At the r2SCAN+rVV10 level, H1 Si1 (space group P3̄m1) shows a modulus of rigidity (G) of 20 GPa and a Young's modulus of elasticity of 47 GPa.